Computed values

According to HSE06 ΔSCF on r2SCAN geometries, a Ga atom (with a share of the trapped electrons; neighbours O at 1.88, 1.90 and 1.96 Å; nearest metal Zn at 2.51 Å; 1.62 Å from the defect) at an O vacancy (charge 0; the missing O was bonded to 2 In, 1 Ga and 1 Zn; nearest metals Ga at 1.6 Å, Zn at 1.7 Å, In at 2.5 Å, In at 3.2 Å and Ga at 3.8 Å) in amorphous InGaZnO4 of low density (5.24 g/cm³) (remark: not checked against measurements; a learned potential made the glass) has a Ga 2p core-level shift (CLS) from the mean Ga binding energy in the pristine film of -0.75 eV.